[Stillinger-Weber (force field)] zinc-blende ZnS, (001) biaxial strain, ε = +1%: strain-induced change in total energy = 1.015 meV per atom, average in-plane stress (tensile positive) = 0.813 GPa
[MACE-MPA-0 (machine-learned potential)] kesterite ZnAg₂SiSe₄, +2% [100] uniaxial strain, lateral dimensions fixed: strain-induced change in total energy = 2.125 meV per atom, axial stress under uniaxial loading (tensile positive) = 1.353 GPa
[PET-OMAD-S (machine-learned potential)] hexagonal SnCu₂Ag in P6̄m2, (0001) biaxial strain, ε = +1.6%: strain-induced change in total energy = 3.123 meV per atom, average in-plane stress (tensile positive) = 1.552 GPa
[EAM (force field)] orthorhombic ordered TaW₀.₅Mo₁.₅ in Amm2, under +4.5% shear between [001] and [100]: strain-induced change in total energy = 11.35 meV per atom, shear stress σs = 4.962 GPa
[CHGNet 0.3.0 (machine-learned potential)] defect chalcopyrite mercury thiogallate, +2% [001] uniaxial strain: strain-induced change in total energy = 0.412 meV per atom, axial stress under uniaxial loading (tensile positive) = 0.324 GPa
[DFT-PBEsol] orthorhombic Ta₂O₅ (tantalum pentoxide) in Pmmn, (100) biaxial strain, ε = -1%: strain-induced change in total energy = 4.478 meV per atom, average in-plane stress (tensile positive) = -5.040 GPa
[DFT-PBEsol] tetragonal RuMoWO₉ in P4mm, (110) biaxial strain, ε = -1%: strain-induced change in total energy = 3.780 meV per atom, average in-plane stress (tensile positive) = -4.307 GPa
[DFT-PBE] orthorhombic SrSnO₃ (strontium stannate) in Imma, (001) biaxial strain, ε = +1.5%: strain-induced change in total energy = 4.567 meV per atom, average in-plane stress (tensile positive) = 3.623 GPa
[PET-OMAD-S (machine-learned potential)] Ni4SiGe3 in Pm, +1% biaxial strain in the (001) plane: strain-induced change in total energy = 1.782 meV per atom, average in-plane stress (tensile positive) = 2.170 GPa
[DFT-PBEsol] cubic strontium titanate, (001) biaxial strain, ε = +2.4%: strain-induced change in total energy = 15.14 meV per atom, average in-plane stress (tensile positive) = 8.338 GPa
[GFN1-xTB (tight binding)] Ge3Si in P3m1, -0.5% uniaxial strain along [0001]: strain-induced change in total energy = 0.230 meV per atom, axial stress under uniaxial loading (tensile positive) = -0.615 GPa
[SevenNet-0 (machine-learned potential)] GeSi3 in P3m1, -2% biaxial strain in the (10-10) plane: strain-induced change in total energy = 8.010 meV per atom, average in-plane stress (tensile positive) = -3.066 GPa
[DFT-PBEsol] GeSi2N4 in Cc, -0.75% biaxial strain in the (001) plane: strain-induced change in total energy = 1.914 meV per atom, average in-plane stress (tensile positive) = -3.868 GPa
[DFT-PBEsol] hexagonal ordered Ta₀.₅Nb₀.₅Co₂ in P6̄m2, (0001) biaxial strain, ε = -1% (remark: doubtful): strain-induced change in total energy = 3.584 meV per atom
[PET-OMAD-S (machine-learned potential)] orthorhombic Sn₈AuSb in C222, (001) biaxial strain, ε = +1.5%: strain-induced change in total energy = 2.004 meV per atom, average in-plane stress (tensile positive) = 0.761 GPa
[DFT-r2SCAN] Y3Sc4GaN8 in Pmmm, +2% uniaxial strain along [100], other dimensions held: strain-induced change in total energy = 5.530 meV per atom, axial stress under uniaxial loading (tensile positive) = 7.014 GPa